DFT results

We ran PET-MAD-S 1.6 (machine-learned potential) on HfTi2O6 (C222) (at 2 GPa) and found that its average volume per atom is 20.7 A^3/atom.
We ran DFT-PBE on KLiH2Te2 (Pm) (-1.6% uniaxial strain along [001]) and found that its average volume per atom is 28.7 A^3/atom.
When Ta2AsP (P-6m2) (P-6m2 order with 25% unlike pairs) is calculated with PET-OMAD-S (machine-learned potential), the average volume per atom is 16.3 A^3/atom.
We ran DFT-PBEsol on BaSrHf2O6 (P4/mmm) (+2% biaxial strain in the (100) plane) and found that its average volume per atom is 14.5 A^3/atom.